{"compound": "non-crystalline InGaZnO4", "system": "O atom (bonded to 4 In; 3.58 Å from the defect) at interstitial H (charge -1; as a hydroxyl; nearest metals Ga at 2.3 Å, In at 2.4 Å, Ga at 2.4 Å, Ga at 2.6 Å and In at 3.0 Å)", "method": "DFT-r2SCAN", "remark": "not checked against measurements; a learned potential made the glass; metals trap two of the electrons, and in HSE06 such forms are almost never as stable as charge +1; includes a lasting rearrangement of the glass; without the cell's charged background, about 0.2 eV higher per unit of positive charge; with the core hole its sign may differ", "initial-state O 1s core-level binding energy shift relative to the O average in the defect-free film [eV]": 0.51, "initial-state contribution to the O 1s binding energy shift, referenced to the same atom with no defect present [eV]": 0.09}